DFT results

formula  symmetry  case  method  result
hexagonal TaN  P-62m  -  HSE06  density of electronic states g(E) within roughly 0.4 eV on either side of the Fermi level 0.078 states/eV per atom
cubic Ti4Co7Ge6  Im-3m  molybdenum on the titanium site, site fraction 1/8  PBEsol  density of electronic states g(E) within roughly 0.4 eV on either side of the Fermi level 0.810 states/eV per atom; spin polarization near the Fermi level 1.38 %; total magnetization of the cell 1.35 μ_B; largest local spin magnetic moment μ_spin 0.453 μ_B
L12 Ag3In  -  lithium on the indium site, site fraction 1/8  PBEsol  density of electronic states g(E) within roughly 0.4 eV on either side of the Fermi level 0.287 states/eV per atom
cubic Sr3MgN  Pm-3m  oxygen on the nitrogen site, site fraction 1/8  HISS  density of electronic states g(E) within roughly 0.4 eV on either side of the Fermi level 0.576 states/eV per atom